At the PET-OMat-S (machine-learned potential) level, tetragonal TiCr5Al2 (space group P-4m2) shows a bulk elastic modulus of 135 GPa.

At the TM level, trigonal SrNi2O6 (space group P-31m) shows a highest spin moment of any atom of 0.234 Bohr magnetons.

According to DFT-LDA, monoclinic CoNi4Cu3 (space group P2/m) (+2% biaxial strain in the (001) plane) has a net magnetic moment μ of 0.38 μB/atom.

According to PET-MAD-S 1.6 (machine-learned potential), InGaAlP3 (space group I4mm) (remark: without LO-TO splitting) has an ω_max(Γ) of 387 cm-1.

At the v2-sregTM level, hexagonal dinickel germanide (Ni2Ge) (space group P6_3/mmc) (+0.8% uniaxial strain along [11-20]) shows a near-Fermi-level density of states (DOS, window half-width ≈ 0.2 eV) of 0.605 states/eV per atom.

At the EAM (force field) level, monoclinic FeCoPd4Ni5 (space group Cm) (+1.5% biaxial strain in the (001) plane) shows a volume of 12.8 Å³ per atom.

At the PET-OMAD-S (machine-learned potential) level, tetragonal Ta3Al4 (space group I4/mmm) (remark: without LO-TO splitting) shows an ω_max(Γ) of 320 cm-1.

At the DFT (r2SCAN) level, tetragonal Ag5Zn4Al (space group P4/mmm) shows a ρ_calc of 8.805 g/cc, a mean nearest-neighbour (NN) spacing of 2.723 Å, a cell parameter a of 3.094 Å, a lattice parameter c of 16.31 Å and an average distance from the Ag site to its 14 nearest neighbors of 2.909 Å.